First-principles data

GGA-PBEsol run on GaAlSb2 (R3m), -1.5% uniaxial strain along [11-20] finished: lattice constant a = 4.343 Å, lattice constant c = 21.33 Å, density = 4.914 g/cm³, mean distance to the nearest neighbour = 2.647 Å, shortest distance from Al to its first shell of neighbours = 2.651 Å, longest distance from Al to its first shell of neighbours = 2.671 Å
PBE+D3(BJ) run on NbWMo2S8 (P-6m2), at 1 GPa finished: lattice constant a = 3.177 Å, lattice constant c = 23.72 Å, density = 5.809 g/cm³, mean distance to the nearest neighbour = 2.413 Å, shortest distance from W to its first shell of neighbours = 2.410 Å, longest distance from W to its first shell of neighbours = 2.410 Å